Computed values

1. Sn2RuTaO6 (#225): PBEsol density 8.192 g/cm³, mean distance to the nearest neighbour 2.145 Å, lattice constant a 7.932 Å, mean distance from the Ru site to its 6 nearest neighbours 1.987 Å